bare Co(0001) slab, surface Co atom (bonded to 9 Co, and to I of the adsorbate; level with the adsorbate-free surface's top heavy atom; one of 10 alike) beside reacted SiI4 (split into Si (on Co) and 4 × I (on Co)), coverage 1.19 per nm² / r²SCAN+rVV10 (remark: other products may be lower) / shortest Co-Co bond distance: 2.40 Å / longest Co-Co bond distance: 2.51 Å / cobalt–iodine bond distance to the adsorbate: 2.61 Å